First-principles data

Calculations on the (001) surface of VF2 (space group P42/mnm) (4.9 Å film) with SevenNet-l3i5 (machine-learned potential) yield a γ_surf of 1.02 J/m^2. With GGA-PBEsol, we obtain for the (001) surface of Co2GeSi (space group P21) (9.1 Å film) (remark: doubtful: it includes the strain energy of another functional's geometry) a γ_surf of 2.23 J/m^2. Calculations on α-Zr(11-20) (space group #194) (9.7 Å film) with MEAM (force field) yield a γ_surf of 2.38 J/m^2. Experimentally, Zr (α (hcp), P63/mmc) has a mean surface energy of 1.9 J/m². Calculations on the (001) surface of rock-salt YS (space group Fm-3m) (10.9 Å film) with DFT-LDA (remark: doubtful: it includes the strain energy of another functional's geometry) yield a γ_surf of 0.91 J/m^2. Calculations on Ga3P2As(010) (space group #44) (11.8 Å film) with GGA-PBE yield a γ_surf of 0.74 J/m^2. Calculations on anatase-type ZrO2(110) (space group #141) (4.2 Å film) with DFT-LDA yield a γ_surf of 2.02 J/m^2. When ZrO2 (monoclinic, P21/c) is measured, the mean surface energy is 1.9 J/m² (surface enthalpy, derived from calorimetric data). Calculations on the (110) surface of rock-salt LiCl (space group Fm-3m) (3.6 Å film) with GGA-PBE yield a γ_surf of 0.21 J/m^2. With r²SCAN, we obtain for Li2HCl(11-20) (space group #166) (8.3 Å film) a γ_surf of 0.34 J/m^2. With DFT-LDA, we obtain for CoSn2(101) (space group #140) (10.2 Å film) (remark: doubtful: it includes the strain energy of another functional's geometry) a γ_surf of 1.02 J/m^2. Calculations on the (111) surface of AuSn2 (space group Fm-3m) (15.3 Å film) with DFT-LDA yield a γ_surf of 0.57 J/m^2. With PET-MAD-S 1.6 (machine-learned potential), we obtain for MgAl2(100) (space group #63) (6.2 Å film) a γ_surf of 0.96 J/m^2. Calculations on NaCu4Sb2(11-20) (space group #166) (4.3 Å film) with PET-MAD-S 1.6 (machine-learned potential) yield a γ_surf of 0.78 J/m^2. Calculations on AlCo(11-20) (space group #187) (5.4 Å film) with GGA-PBE (remark: doubtful: it includes the strain energy of another functional's geometry) yield a γ_surf of 2.18 J/m^2. Calculations on rock-salt YBi(001) (space group #225) (6.3 Å film) with WC (remark: doubtful: it includes the strain energy of another functional's geometry) yield a γ_surf of 0.58 J/m^2. Calculations on CaPd2Si2(100) (space group #139) (4.2 Å film) with GGA-PBEsol yield a γ_surf of 1.33 J/m^2. Calculations on the (100) surface of LiGaS2 (space group Pna21) (9.8 Å film) with PET-OMat-S (machine-learned potential) yield a γ_surf of 0.45 J/m^2.